{"compound": "α-alumina", "space_group": "R-3c", "system": "Al-vacancy-assisted migration of Al-site Zn, path: the lowest for long-range travel along one line, charge -4", "method": "DFT-HSE06", "remark": "the pair may not be bound; not checked against measurements", "migration barrier [eV]": 2.34}